## bare RuAl(110), surface Ru atom (bonded to 6 Al and 4 Ru, and to Ga of the adsorbate; level with the adsorbate-free surface's top heavy atom; one of 2 alike) beside reacted GaEt3 (split into C2H5Ga (on Al and Ru) and 2 × C2H5 (on Ru)), coverage 1.00 per nm²
PBEsol ΔSCF on r²SCAN+rVV10 geometries results
remark: its lab check passed, but had no case like this; other products may be lower
core-level Ru 3d5/2 binding-energy shift (relative to the substrate's own line): 0.00 eV